{"formula": "TaTiRu2Rh2Co2", "sg": "Pmmm", "case": "1/1 superlattice", "xc": "PBE", "formation energy from the elements [eV atom⁻¹]": -0.3}